Calculated properties

PBE0-D3(BJ)//ωB97X-D3(BJ) run on reaction CrO(OH)(g) + e⁻ → Cr(OH)(g) + O⁻(g) (remark: not checked against measurements) finished: thermochemical threshold Eth(0 K) = 3.68 eV
HSE06 (partly with r2SCAN force constants) + T-matrix and Boltzmann transport run on wurtzite beryllium monoxide [P6_3mc, No. 186], nitrogen dopant on an oxygen site (NO), defects of charge -1, no scattering by free electrons or holes, mean over crystal directions (remark: the same calculation in r2SCAN missed its lab check on dopants that give free carriers; the defect's scattering is probably a little low; the change in the bonds probably reaches beyond the atoms calculated) finished: lattice thermal conductivity κL (300 K, 1e17 defects/cm³) = 382 W/m·K, κph (T = 300 K, n_def = 1 × 10¹⁸ cm⁻³) = 382 W/m·K, lattice heat conductivity for 1 × 10¹⁹ defects per cubic centimeter at room temperature = 375 W/m·K, lattice thermal conductivity at room temperature for a defect concentration of 1 × 10²⁰ cm⁻³ = 325 W/m·K, kL (300 K, defect conc. 1e21 cm⁻³) = 192 W/m·K